Calculated properties

According to r2SCAN, Ba$_{2}$Zn$_{4}$Ge$_{3}$Bi (P$\bar{4}$m2, No. 115) has a ΔH$_{f}$ of -0.42 eV per atom.
At the r2SCAN level, Mg$_{2}$AlTaN$_{4}$ (Pmn2$_{1}$, No. 31) shows an electron m* (∥ c) of 0.86 m_0, an electron effective mass along a of 1.1 m_0 and an effective mass of electrons along the crystallographic b axis of 1.3 m_0.